Simulation summary

[HSE06] Nb3Si2 [P4/mbm], Re substituting for Si, 1 in 12: substitution energy = 2.51 eV
[HSE06] SnWV(101) surface [I4/mmm], 12.5 Å slab: density of states within about 0.2 eV of the Fermi level = 0.585 states/eV per atom
[PBEsol] Mn2TaB4 [Immm], C(B) center (3-fold site), 1 in every 20 substituted: density of states within about 0.4 eV of the Fermi level = 0.381 states/eV per atom, net spin moment of the cell = 18.23 μB, largest spin moment on one atom = 1.808 μB
[PBEsol] rubidium hexachlorotechnetate (Rb2TcCl6) [Fm-3m], v(Tc)[0] center, 36 atoms/cell: density of states within about 0.4 eV of the Fermi level = 0.750 states/eV per atom